DFT results

compound & space group & system & functional & remark & result \\
\hline
(0001) RuRh3 surface & P63/mmc & 4.3 Å film & rev-vdW-DF2 & - & E_vac − EF 5.53 eV \\
Ba3Ti2MnO9 & P-3m1 & neutral Ti-on-Ba antisite (TiBa) (site 1 of 2), 45-atom cell & vdW-DF2 & doubtful: the moment doesn't fit the electron count, so bands are partly filled on this k-mesh & total spin moment per cell 10.18 μB; maximum site-projected spin moment 2.480 μB \\
(1 0 0) TaCo3 surface & I4/mmm & 5.4 Å film & HISS & doubtful: the cells may be in different spin or electronic states, so their differences needn't come from the stated change & density of electronic states g(E) within roughly 0.2 eV on either side of the Fermi level 0.196 states/eV per atom; spin polarisation of the electronic states near the Fermi level 10.23 %; maximum site-projected spin moment 1.981 μB \\
Nb2CN & Cmc21 & neutral C-on-N antisite (CN), 32-atom cell, from the pure elements & optPBE-vdW & doubtful: it includes the strain energy of another functional's geometry & energy of formation 2.24 eV \\
InAlGa2P3Sb & Pm & - & PBEsol & - & formation energy -0.26 eV atom⁻¹ \\
(1 0 0) BaMgSnAs2 surface & Cmc21 & 9.1 Å film & r²SCAN & doubtful: it includes the strain energy of another functional's geometry & surface energy per unit area 0.58 J m⁻² \\
(0 1 0) La8Ag2Al surface & C2/m & 7.7 Å film & BLYP & doubtful: the cells may differ in a second way, such as a distortion that only some of them made, so their differences needn't come from the stated change & E_vac − EF 1.68 eV \\
BaRhZn2 & R3m & - & PET-OMat-S (machine-learned potential) & without LO-TO splitting & highest phonon wavenumber at q = 0 (without LO–TO splitting) 202 1/cm \\
Hf4NbC4 & I4/m & vanadium substituting for Nb, 1 in 4 & r2SCAN+rVV10 & - & density of electronic states g(E) within roughly 0.4 eV on either side of the Fermi level 0.351 states/eV per atom; spin polarisation of the electronic states near the Fermi level 6.57 %; total spin moment per cell 1.601 μB; maximum site-projected spin moment 1.509 μB \\
Ge2SeTe & R3m & neutral Ge-on-Se antisite (GeSe), 28-atom cell & HSE06 & - & computed max. energy gap near EF 0.502 eV; computed HOMO-LUMO gap 0.000 eV \\
(1 0 0) PbTe2 surface & I4/mcm & 13.8 Å film & HSE06 & - & E_vac − E_VBM 5.01 eV \\
InGa4P5 & R3m & - & HSE06 & - & cell volume per atom 21.4 Å³/atom \\
Ni2AgIn2 & - & film, in (11-20) orientation,, about 9 Å thick, with Co for the outermost Ag & HSE06 & - & computed band-gap energy 0.00 eV \\
(11-20) WMoGe2 surface & P-6m2 & 6.3 Å film & PBEsol & - & E_vac − EF 4.38 eV \\
RbKAlF5 & Pmmm & H substituting for F (HF) (2-fold site), 1 in 20 & r²SCAN & - & computed max. energy gap near EF 6.235 eV; computed HOMO-LUMO gap 6.235 eV \\
PtPd5Ag4 & P4/mmm & (110) surface, 7.9 Å film & HSE12s & - & computed band-gap energy 0.00 eV \\
Pd3Ag2Sn & Cmmm & - & PBEsol & - & cell volume per atom 16.1 Å³/atom \\
TiCoSi & P4/nmm & neutral Ti-on-Si antisite (TiSi), 24-atom cell & HSEsol & - & density of electronic states g(E) within roughly 0.4 eV on either side of the Fermi level 0.510 states/eV per atom \\
Mo3Co2N & P4132 & neutral Mo vacancy (VMo), 24-atom cell, from the pure elements & optB88-vdW & doubtful: it includes the strain energy of another functional's geometry & energy of formation 2.14 eV \\
Ga5Al2As2Sb5 & P1 & neutral As-on-Sb antisite (AsSb) (site 2 of 5), 28-atom cell & HSE12 & - & computed max. energy gap near EF 1.031 eV; computed HOMO-LUMO gap 1.031 eV \\
potassium hexafluoroiridate(V) (KIrF6) & - & film, in (11-20) orientation,, about 8 Å thick (on the ordered crystal's own axes), with Cl for the outermost F & optPBE-vdW & - & E_vac − EF 6.92 eV \\
tetragonal Ru2Ge3 & - & Fe substituting for Ge (FeGe) (5-fold site), 1 in 24 & r²SCAN & - & ΔE_sub 2.06 eV \\
Pb3SnSeTe3 & R3m & - & r²SCAN & doubtful: the cell may not be fully relaxed & lattice parameter c 44.38 Å \\
WRu2Si & - & film, in (110) orientation,, about 8 Å thick (on the ordered crystal's own axes) & HISS & - & density of electronic states g(E) within roughly 0.2 eV on either side of the Fermi level 0.331 states/eV per atom \\